Simulation summary

Task: estimate the B3LYP-D4/C-PCM result for Int2 (InCl₂(H₂O)-SbH₂ + HCl, In–Sb cleavage, InSb cluster model, aq.) (3 further explicit waters, etchant at 1 mol/L, its parts already together, a path on which the metal first binds the new group; at this point: with the bond whole and a new group other than water on the metal).
Answer: length of the In–Sb bond to the leaving group 3.035 Å

Task: estimate the B3LYP-D4/C-PCM result for the second transition state for In–Sb bond cleavage in InCl₂(H₂O)-SbH₂ (InSb cluster model) by HF in aqueous solution (3 further explicit waters, etchant at 1 mol/L, a path on which the metal first binds the new group; at this point: H transfer).
Answer: length of the In–Sb bond to the leaving group 2.764 Å and unsigned wavenumber of the imaginary mode 397 cm⁻¹

Task: estimate the B3LYP-D4/C-PCM result for the second transition state for In–Sb bond cleavage in InCl₂(H₂O)-SbH₂ (InSb cluster model) by H₃PO₄ in aqueous solution (3 further explicit waters, etchant at 1 mol/L, a path on which the metal first binds the new group; at this point: 2 H transfers).
Answer: length of the In–Sb bond to the leaving group 2.762 Å and unsigned wavenumber of the imaginary mode 422 cm⁻¹

Task: estimate the B3LYP-D4/C-PCM result for the In-Sb scission intermediate (InSb model cluster: InCl₂(H₂O)-SbH₂, etching species: OH⁻, solvent: water) (3 further explicit waters, etchant at 1 mol/L, hydrolysis; at this point: with the bond broken and no new group other than water on the metal).
Answer: length of the In–Sb bond to the leaving group 4.622 Å

Q: What does B3LYP-D4/C-PCM give for the second transition state for In–Sb bond cleavage in In(OH)₂(H₂O)-SbH₂ (InSb cluster model) by HBr in aqueous solution (3 further explicit waters, etchant at 1 mol/L, its parts already together, direct path with no adduct; at this point: In-Br forms and In-Sb breaks)?
A: The length of the In–Sb bond to the leaving group is 2.887 Å, the unsigned wavenumber of the imaginary mode is 47 cm⁻¹, the length of the forming In–Br bond is 3.577 Å and the angle θ between the incipient bond and the bond to the leaving group (LG) is 160 °.

Task: estimate the B3LYP-D4/C-PCM result for the transition state in the aqueous oxidation of the In-Sb bond of InCl2(H2O)-SbH2 (a cluster model of InSb) by Br2 (3 further explicit waters, etchant at 1 mol/L, one-step oxidation; at this point: In-Br forms, Sb-Br forms, In-Sb breaks and Br-Br breaks).
Answer: length of the In–Sb bond to the leaving group 2.832 Å, unsigned wavenumber of the imaginary mode 58 cm⁻¹, length of the forming In–Br bond 5.312 Å and angle θ between the incipient bond and the bond to the leaving group (LG) 87 °